[HSE06] CaZn₂P₂ (space group P3̄m1): net spin moment = 0.0 μB/atom
[r2SCAN] RbK₂ScV₂O₈ (space group P3̄m1): net spin moment = 0.0 μB/atom
[r2SCAN] UNiZn (space group P6̄2m): net spin moment = 0.0 μB/atom
[r2SCAN+U] rubidium metavanadate (space group Pbcm): net spin moment = 0.0 μB/atom
[PBEsol] Hf₄GaN₂ (space group Cmcm): net spin moment = 0.0 μB/atom
[r2SCAN] Ba₈HfTi₇O₂₄ (space group I4/mmm): net spin moment = 0.0 μB/atom
[r2SCAN] Ag₂MgSiSe₃S (space group Pc): net spin moment = 0.0 μB/atom
[r2SCAN] CuInAl₄S₈ (space group R3m): net spin moment = 0.0 μB/atom
[r2SCAN+rVV10] Zn3(AsO4)2 (space group P21/c): net spin moment = 0.0 μB/atom
[r2SCAN+rVV10] YNi₂Ga (space group P6₃/mmc): net spin moment = 0.0 μB/atom
[r2SCAN] AcCu₂Zn₉ (space group I4₁/amd): net spin moment = 0.0 μB/atom
[r2SCAN] BaPd₂Zn₂ (space group Fddd): net spin moment = 0.0 μB/atom